formula	symmetry	system	theory	calculated direct band gap [eV]
Hg2 Se3 Te1 Zn2	Cm	(001) in-plane biaxial strain of +2.4%	hybrid DFT (HSE06)	0.620
cadmium metaniobate (CdNb2O6)	C2/m	-	hybrid DFT (HSE06)	5.019
Al1 As4 Ga2 In1	Cm	-	hybrid DFT (HSE06)	1.315
MgAl2SnO6	R3	-	PBE0-1/3	6.811